Computed values

## β-trigermanium tetranitride, neutral Cu interstitial defect, 28-atom cell, Ge-rich
GGA-PBEsol results
remark: doubtful: it includes the strain energy of another functional's geometry
formation energy: 3.28 eV

## Ge2SiN4 (I-42d, No. 122), neutral N-site vacancy, 28-atom cell, from the pure elements
r²SCAN results
formation energy: 3.75 eV